Computed values

With r²SCAN, we obtain for PdAu₅Bi₄ [I4] a bulk modulus of 84 GPa.
Calculations on Y6Mg23Se [Fm-3m] with r²SCAN yield a bulk modulus of 45 GPa.
Calculations on Y₂MgZn₄ [C2/m] with r²SCAN yield a bulk modulus of 69 GPa.
Calculations on Hf₂ZrInB [P4/mmm] with r²SCAN yield a bulk modulus of 128 GPa.
With r²SCAN, we obtain for Fe3Co4Si [I4/mmm] a bulk modulus of 209 GPa.
With r²SCAN, we obtain for TaGe [Immm] a bulk modulus of 172 GPa.
With r2SCAN+rVV10, we obtain for C₁₀H₁₄O₅ [P1̄] a bulk modulus of 14 GPa.
Calculations on BaCuGa [P2₁3] with r²SCAN yield a bulk modulus of 46 GPa.